{"compound": "BF4In", "space_group": "Pnma", "system": "p-type transport", "method": "HSE06 with spin–orbit coupling", "remark": "The holes are so heavy that they may hop rather than move in bands, which the calculation assumes", "Seebeck coefficient α for a doping density of 1e+18/cm³ at 600 K [uV/K]": 869, "Seebeck coefficient α for a doping density of 1e+19/cm³ at 600 K [uV/K]": 671, "Seebeck coefficient α for a doping density of 1e+20/cm³ at 600 K [uV/K]": 472, "Seebeck coefficient α for a doping density of 1e+21/cm³ at 600 K [uV/K]": 273}
{"compound": "CsF6Sb", "space_group": "R-3", "system": "electron transport", "method": "HSE06 with spin–orbit coupling", "Seebeck coefficient α for a doping density of 1e+18/cm³ at 600 K [uV/K]": -555, "Seebeck coefficient α for a doping density of 1e+19/cm³ at 600 K [uV/K]": -358, "Seebeck coefficient α for a doping density of 1e+20/cm³ at 600 K [uV/K]": -174, "Seebeck coefficient α for a doping density of 1e+21/cm³ at 600 K [uV/K]": -48}
{"compound": "B2S6Sr3", "space_group": "C2/c", "system": "electron transport", "method": "HSE06 with spin–orbit coupling", "Seebeck coefficient α for a doping density of 1e+18/cm³ at 600 K [uV/K]": -709, "Seebeck coefficient α for a doping density of 1e+19/cm³ at 600 K [uV/K]": -510, "Seebeck coefficient α for a doping density of 1e+20/cm³ at 600 K [uV/K]": -313, "Seebeck coefficient α for a doping density of 1e+21/cm³ at 600 K [uV/K]": -121}
{"compound": "P2Zn", "space_group": "Pna2_1", "system": "p-type transport", "method": "r2SCAN with spin–orbit coupling", "Seebeck coefficient α for a doping density of 1e+18/cm³ at 600 K [uV/K]": 698, "Seebeck coefficient α for a doping density of 1e+19/cm³ at 600 K [uV/K]": 501, "Seebeck coefficient α for a doping density of 1e+20/cm³ at 600 K [uV/K]": 310, "Seebeck coefficient α for a doping density of 1e+21/cm³ at 600 K [uV/K]": 153}
{"compound": "BaSr5S6", "space_group": "C2/m", "system": "holes", "method": "r2SCAN with spin–orbit coupling", "Seebeck coefficient α for a doping density of 1e+18/cm³ at 600 K [uV/K]": 676, "Seebeck coefficient α for a doping density of 1e+19/cm³ at 600 K [uV/K]": 479, "Seebeck coefficient α for a doping density of 1e+20/cm³ at 600 K [uV/K]": 288, "Seebeck coefficient α for a doping density of 1e+21/cm³ at 600 K [uV/K]": 133}
{"compound": "C14H16N2O8Zn", "space_group": "P-1", "system": "p-type transport", "method": "r2SCAN with spin–orbit coupling", "Seebeck coefficient α for a doping density of 1e+18/cm³ at 600 K [uV/K]": 720, "Seebeck coefficient α for a doping density of 1e+19/cm³ at 600 K [uV/K]": 521, "Seebeck coefficient α for a doping density of 1e+20/cm³ at 600 K [uV/K]": 323, "Seebeck coefficient α for a doping density of 1e+21/cm³ at 600 K [uV/K]": 125}
{"compound": "K3Rh(C2O4)2Cl2·4H2O", "space_group": "C2/m", "system": "p-type transport", "method": "r2SCAN with spin–orbit coupling", "remark": "The holes are so heavy that they may hop rather than move in bands, which the calculation assumes", "Seebeck coefficient α for a doping density of 1e+18/cm³ at 600 K [uV/K]": 765, "Seebeck coefficient α for a doping density of 1e+19/cm³ at 600 K [uV/K]": 567, "Seebeck coefficient α for a doping density of 1e+20/cm³ at 600 K [uV/K]": 368, "Seebeck coefficient α for a doping density of 1e+21/cm³ at 600 K [uV/K]": 169}
{"compound": "zincblende SZn", "space_group": "F-43m", "system": "electron transport", "method": "HSE06 with spin–orbit coupling", "Seebeck coefficient α for a doping density of 1e+18/cm³ at 600 K [uV/K]": -380, "Seebeck coefficient α for a doping density of 1e+20/cm³ at 600 K [uV/K]": -61}
{"compound": "Mg4SeTe3", "space_group": "P-4m2", "system": "p-type transport", "method": "r2SCAN with spin–orbit coupling", "Seebeck coefficient α for a doping density of 1e+18/cm³ at 600 K [uV/K]": 647, "Seebeck coefficient α for a doping density of 1e+19/cm³ at 600 K [uV/K]": 451, "Seebeck coefficient α for a doping density of 1e+20/cm³ at 600 K [uV/K]": 265, "Seebeck coefficient α for a doping density of 1e+21/cm³ at 600 K [uV/K]": 115}
{"compound": "AuO6Y3", "space_group": "P-1", "system": "electron transport", "method": "r2SCAN with spin–orbit coupling", "Seebeck coefficient α for a doping density of 1e+18/cm³ at 600 K [uV/K]": -713, "Seebeck coefficient α for a doping density of 1e+19/cm³ at 600 K [uV/K]": -515, "Seebeck coefficient α for a doping density of 1e+20/cm³ at 600 K [uV/K]": -318, "Seebeck coefficient α for a doping density of 1e+21/cm³ at 600 K [uV/K]": -129}
{"compound": "pyrochlore O7Pt2Tl2", "system": "electron transport", "method": "r2SCAN with spin–orbit coupling", "remark": "The undoped crystal's own electrons and holes change the coefficient by 10 μV/K or more up to 10¹⁸ per cm³ at 900 K, and the second set's often at heavier doping and lower temperature too. Those values hang on the gap, and on giving electrons and holes the same relaxation time. r2SCAN usually makes a gap too narrow. HSE06 gives these bands a gap of 1.70 eV", "Seebeck coefficient α for a doping density of 1e+18/cm³ at 600 K [uV/K]": -496, "Seebeck coefficient α for a doping density of 1e+19/cm³ at 600 K [uV/K]": -300, "Seebeck coefficient α for a doping density of 1e+20/cm³ at 600 K [uV/K]": -128}
{"compound": "BaF8Sc2", "space_group": "C2/m", "system": "electron transport", "method": "HSE06 with spin–orbit coupling", "remark": "The electrons are so heavy that they may hop rather than move in bands, which the calculation assumes", "Seebeck coefficient α for a doping density of 1e+18/cm³ at 600 K [uV/K]": -820, "Seebeck coefficient α for a doping density of 1e+19/cm³ at 600 K [uV/K]": -621, "Seebeck coefficient α for a doping density of 1e+20/cm³ at 600 K [uV/K]": -423, "Seebeck coefficient α for a doping density of 1e+21/cm³ at 600 K [uV/K]": -225}
{"compound": "NaCdVO4", "space_group": "Cmcm", "system": "electrons", "method": "HSE06 with spin–orbit coupling", "Seebeck coefficient α for a doping density of 1e+18/cm³ at 600 K [uV/K]": -785, "Seebeck coefficient α for a doping density of 1e+19/cm³ at 600 K [uV/K]": -587, "Seebeck coefficient α for a doping density of 1e+20/cm³ at 600 K [uV/K]": -391, "Seebeck coefficient α for a doping density of 1e+21/cm³ at 600 K [uV/K]": -210}
{"compound": "AlGaO4Zn", "space_group": "Imma", "system": "electron transport", "method": "HSE06 with spin–orbit coupling", "Seebeck coefficient α for a doping density of 1e+18/cm³ at 600 K [uV/K]": -437, "Seebeck coefficient α for a doping density of 1e+19/cm³ at 600 K [uV/K]": -244, "Seebeck coefficient α for a doping density of 1e+20/cm³ at 600 K [uV/K]": -87}
{"compound": "ZrSe2S", "space_group": "P21/m", "system": "electrons", "method": "r2SCAN with spin–orbit coupling", "remark": "The undoped crystal's own electrons and holes change the coefficient by 10 μV/K or more up to 10¹⁹ per cm³ at 900 K, and the second set's often at heavier doping and lower temperature too. Those values hang on the gap, and on giving electrons and holes the same relaxation time. r2SCAN usually makes a gap too narrow. HSE06 gives these bands a gap of 1.25 eV", "Seebeck coefficient α for a doping density of 1e+18/cm³ at 600 K [uV/K]": -622, "Seebeck coefficient α for a doping density of 1e+19/cm³ at 600 K [uV/K]": -432, "Seebeck coefficient α for a doping density of 1e+20/cm³ at 600 K [uV/K]": -239, "Seebeck coefficient α for a doping density of 1e+21/cm³ at 600 K [uV/K]": -94}
{"compound": "As5Te7I", "space_group": "Cm", "system": "electrons", "method": "HSE06 with spin–orbit coupling", "Seebeck coefficient α for a doping density of 1e+18/cm³ at 600 K [uV/K]": -504, "Seebeck coefficient α for a doping density of 1e+19/cm³ at 600 K [uV/K]": -365, "Seebeck coefficient α for a doping density of 1e+20/cm³ at 600 K [uV/K]": -180, "Seebeck coefficient α for a doping density of 1e+21/cm³ at 600 K [uV/K]": -49}
{"compound": "BaCl2O8", "space_group": "Fddd", "system": "electron transport", "method": "r2SCAN with spin–orbit coupling", "Seebeck coefficient α for a doping density of 1e+18/cm³ at 600 K [uV/K]": -639, "Seebeck coefficient α for a doping density of 1e+19/cm³ at 600 K [uV/K]": -443, "Seebeck coefficient α for a doping density of 1e+20/cm³ at 600 K [uV/K]": -270, "Seebeck coefficient α for a doping density of 1e+21/cm³ at 600 K [uV/K]": -153}
{"compound": "BaHfOS2", "space_group": "P4/mmm", "system": "electron transport", "method": "r2SCAN with spin–orbit coupling", "Seebeck coefficient α for a doping density of 1e+18/cm³ at 600 K [uV/K]": -486, "Seebeck coefficient α for a doping density of 1e+19/cm³ at 600 K [uV/K]": -291, "Seebeck coefficient α for a doping density of 1e+20/cm³ at 600 K [uV/K]": -121}
{"compound": "Au2Ba4O8Sr", "space_group": "I4/mmm", "system": "electron transport", "method": "HSE06 with spin–orbit coupling", "Seebeck coefficient α for a doping density of 1e+18/cm³ at 600 K [uV/K]": -567, "Seebeck coefficient α for a doping density of 1e+19/cm³ at 600 K [uV/K]": -370, "Seebeck coefficient α for a doping density of 1e+20/cm³ at 600 K [uV/K]": -186, "Seebeck coefficient α for a doping density of 1e+21/cm³ at 600 K [uV/K]": -67}
{"compound": "Cu3NbSTe3", "space_group": "R3m", "system": "electron transport", "method": "HSE06 with spin–orbit coupling", "Seebeck coefficient α for a doping density of 1e+18/cm³ at 600 K [uV/K]": -691, "Seebeck coefficient α for a doping density of 1e+19/cm³ at 600 K [uV/K]": -493, "Seebeck coefficient α for a doping density of 1e+20/cm³ at 600 K [uV/K]": -296, "Seebeck coefficient α for a doping density of 1e+21/cm³ at 600 K [uV/K]": -114}
{"compound": "Ba8O14PtSi2", "space_group": "C2/m", "system": "electron transport", "method": "r2SCAN with spin–orbit coupling", "Seebeck coefficient α for a doping density of 1e+18/cm³ at 600 K [uV/K]": -727, "Seebeck coefficient α for a doping density of 1e+19/cm³ at 600 K [uV/K]": -529, "Seebeck coefficient α for a doping density of 1e+20/cm³ at 600 K [uV/K]": -329, "Seebeck coefficient α for a doping density of 1e+21/cm³ at 600 K [uV/K]": -116}
{"compound": "CaO24P6Ti4", "space_group": "R-3", "system": "electron transport", "method": "HSE06 with spin–orbit coupling", "remark": "The electrons are so heavy that they may hop rather than move in bands, which the calculation assumes", "Seebeck coefficient α for a doping density of 1e+18/cm³ at 600 K [uV/K]": -844, "Seebeck coefficient α for a doping density of 1e+19/cm³ at 600 K [uV/K]": -646, "Seebeck coefficient α for a doping density of 1e+20/cm³ at 600 K [uV/K]": -448, "Seebeck coefficient α for a doping density of 1e+21/cm³ at 600 K [uV/K]": -249}
{"compound": "Cu6TaNbS8", "space_group": "P-4m2", "system": "holes", "method": "HSE06 with spin–orbit coupling", "Seebeck coefficient α for a doping density of 1e+18/cm³ at 600 K [uV/K]": 690, "Seebeck coefficient α for a doping density of 1e+19/cm³ at 600 K [uV/K]": 492, "Seebeck coefficient α for a doping density of 1e+20/cm³ at 600 K [uV/K]": 299, "Seebeck coefficient α for a doping density of 1e+21/cm³ at 600 K [uV/K]": 125}
{"compound": "Cu2ZnSiTe2Se2", "space_group": "Fmm2", "system": "holes", "method": "r2SCAN with spin–orbit coupling", "remark": "The undoped crystal's own electrons and holes change the coefficient by 10 μV/K or more up to 10¹⁹ per cm³ at 600 K and up to 10¹⁹ at 900 K, and the second set's often at heavier doping and lower temperature too. Those values, of which some even have their sign reversed, hang on the gap, and on giving electrons and holes the same relaxation time. r2SCAN usually makes a gap too narrow. HSE06 gives these bands a gap of 0.85 eV", "Seebeck coefficient α for a doping density of 1e+18/cm³ at 600 K [uV/K]": 85, "Seebeck coefficient α for a doping density of 1e+19/cm³ at 600 K [uV/K]": 358, "Seebeck coefficient α for a doping density of 1e+20/cm³ at 600 K [uV/K]": 217, "Seebeck coefficient α for a doping density of 1e+21/cm³ at 600 K [uV/K]": 102}